ordered Sn₀.₃Si₀.₇ [#160], on the lattice of Ge3Si7 by DFT-HSE06 → electronic density of states near the Fermi level (within about 0.2 eV) 0.053 states/eV per atom
intermetallic AuAg₃In₂ [#38] by DFT (LDA) → electronic density of states near the Fermi level (within about 0.2 eV) 0.301 states/eV per atom
MoGeO2 [C2/m], -2% biaxial strain in the (010) plane by TPSS → electronic density of states near the Fermi level (within about 0.2 eV) 0.337 states/eV per atom, mean Fermi speed 6.225 10⁵ m/s
ZnPd2Cu [Fm-3m], on the lattice of MgPd2Cu by DFT-HSE06 → electronic density of states near the Fermi level (within about 0.2 eV) 0.126 states/eV per atom
ordered ScTe₀.₅S₀.₅ [#194], -3.6% biaxial strain in the (0001) plane by DFT-HSE06 → electronic density of states near the Fermi level (within about 0.2 eV) 0.191 states/eV per atom, elastic strain energy 26.54 meV/atom, average in-plane stress (σxx + σyy)/2 (tensile > 0) -5.834 GPa
intermetallic MnAu₅ [#189], +6.75% shear strain between [0001] and [1-100] by vdW-DF-cx → electronic density of states near the Fermi level (within about 0.2 eV) 0.441 states/eV per atom, spin polarization P close to the Fermi level -31.63 %, largest on-site spin moment 3.935 μ_B, elastic strain energy 8.054 meV/atom, shearing stress 2.034 GPa
Hf2MgN [Cmcm] by optB86b-vdW → electronic density of states near the Fermi level (within about 0.2 eV) 0.523 states/eV per atom
intermetallic Sc₂ZrZn [#123] by DFT-HSE06 → electronic density of states near the Fermi level (within about 0.2 eV) 0.763 states/eV per atom, Hill shear modulus 49.76 GPa, Hill Young's modulus EH 122.3 GPa, elastic constant C11 131.6 GPa, elastic constant C12 37.83 GPa, elastic constant C13 56.73 GPa
BAl4N2As3 [I-4m2] by DFT-PBEsol → electronic density of states near the Fermi level (within about 0.2 eV) 0.231 states/eV per atom
Ga₂Al₂AsBi₃ [#156], on the lattice of Ga2Al2AsSb3 by SCAN+rVV10 → electronic density of states near the Fermi level (within about 0.2 eV) 0.064 states/eV per atom
La₂PdZnAs₂O₂ [#115], +1.6% biaxial strain in the (110) plane by DFT (LDA) → electronic density of states near the Fermi level (within about 0.2 eV) 0.468 states/eV per atom
yttrium zirconium nitride YZrN₂ [#123] by DFT-PBEsol → electronic density of states near the Fermi level (within about 0.2 eV) 0.221 states/eV per atom, mean Fermi speed 8.827 10⁵ m/s, Hill shear modulus 158.7 GPa, Hill Young's modulus EH 383.4 GPa, elastic constant C11 417.8 GPa, elastic constant C12 143.5 GPa